Calculated properties

We ran r²SCAN+rVV10 on monoclinic CsHgPu<sub>2</sub>Cl<sub>8</sub> (P2/m) and found that its heat of formation is -2.0 eV/atom. When PuCu6Al6 (Immm) is calculated with r2SCAN, the heat of formation is -0.3 eV/atom. We ran r2SCAN on La2Co3Si5 (Ibam) and found that its heat of formation is -0.6 eV/atom. We ran r2SCAN on orthorhombic SrCa<sub>2</sub>Zn (Cmcm) and found that its heat of formation is -0.1 eV/atom. When tetragonal Nb<sub>4</sub>VGe<sub>3</sub> (I4/mcm) is calculated with r2SCAN, the heat of formation is -0.5 eV/atom. When tetragonal Ba<sub>2</sub>PdAu (P4/mmm) is calculated with r2SCAN, the heat of formation is -0.7 eV/atom. We ran r2SCAN on tetragonal Al<sub>2</sub>GeSe (I-42d) and found that its heat of formation is -0.4 eV/atom. When monoclinic CsSnSbSe<sub>3</sub> (P2<sub>1</sub>/m) is calculated with r²SCAN+rVV10, the heat of formation is -0.7 eV/atom. When BaAlIrO6 (P312) is calculated with r2SCAN, the heat of formation is -1.9 eV/atom. We ran r2SCAN on tetragonal MgTi<sub>2</sub>MnIr<sub>2</sub>Al<sub>2</sub> (P-4m2) and found that its heat of formation is -0.7 eV/atom. When monoclinic Li<sub>3</sub>PmHo<sub>2</sub>Te<sub>6</sub> (C2/m) is calculated with r²SCAN+rVV10, the heat of formation is -1.5 eV/atom. We ran r2SCAN on trigonal Nb<sub>3</sub>VC<sub>2</sub>P<sub>2</sub> (P3m1) and found that its heat of formation is -0.8 eV/atom. When NiGe14Si17 (Pm) is calculated with r2SCAN, the heat of formation is 0.0 eV/atom. We ran r²SCAN+rVV10 on triclinic C<sub>8</sub>H<sub>10</sub>Cu<sub>2</sub>I<sub>3</sub>NO<sub>2</sub> (P-1) and found that its heat of formation is -0.2 eV/atom. We ran r2SCAN on monoclinic Pt<sub>5</sub>Bi<sub>2</sub> (C2/c) and found that its heat of formation is -0.1 eV/atom. When monoclinic Y<sub>3</sub>Pd<sub>4</sub>Al<sub>2</sub> (C2/m) is calculated with r2SCAN, the heat of formation is -0.9 eV/atom.